First-principles data

- elementary step HCOOH* ⟶ HCOO* + H* on a Ru(10$\bar{1}$5) surface precovered with trimethylenemethane, C(CH2)3, at 2.2 nm⁻², 1.35 nm² cell, tmm: trimethylenemethane: RPBE//rev-vdW-DF2 (remark: the layer has a lower arrangement that the search missed; the barrier may be too high, as the path starts above the reactants' lowest state; counts from the reactant's rearranged layer; the top may be too high, as its layer is in a higher form than the reactant's; the search may have missed a lower arrangement of the layer; any barrier to entering the layer is left out) saddle-point energy with respect to the gaseous reactant 0.05 eV
- the reaction Mo(PhEt)2* → Mo(PhEt)* + PhEt* on Mo(110) precovered with 1.1 PhEt per nm², 1.75 nm² cell, PhEt: ethylbenzene: r2SCAN+rVV10//rev-vdW-DF2 (remark: the same calculation in rev-vdW-DF2 missed its lab check on clean surfaces' barriers; any barrier to entering the layer is left out; only an estimate, as no saddle converged) saddle-point energy with respect to the gaseous reactant -1.13 eV
- dissociation of adsorbed RhCl3 into adsorbed RhCl2 and Cl on B-precovered Rh(111) (23.8 B atoms per nm²), surface cell area 1.01 nm²: rev-vdW-DF2 (remark: this method missed its lab check on clean surfaces' barriers; the layer has a lower arrangement that the search missed; the saddle has no imaginary mode on a rigid slab; the surface itself rearranges; counts from the reactant's rearranged layer; the saddle is mainly another motion than the bond's breaking) saddle-point energy with respect to the gaseous reactant -5.66 eV
- reaction Ir(cod)(Cp)* → Ir(cyclo[CCH2CH2CHCHCH2CH2CH])(Cp)* + H* on Ir(211) precovered with 7.7 O per nm², 1.82 nm² cell, cod: 1,5-cyclooctadiene: RPBE//rev-vdW-DF2 (remark: the barrier may be too high, as the path starts above the reactants' lowest state; the barrier may be too low, as DFT didn't follow the whole path; any barrier to entering the layer is left out; DFT didn't follow the whole path) saddle-point energy with respect to the gaseous reactant 1.91 eV